Calculated properties

N2O3Ti3 [Cmc21], +1.6% (001) biaxial strain; PBE (remark: doubtful); hole effective mass mh* harmonically averaged over directions: 1.760 mₑ
LaNaO6Zr2 [Cmmm]; r2SCAN (remark: doubtful); hole effective mass mh* harmonically averaged over directions: 1.551 mₑ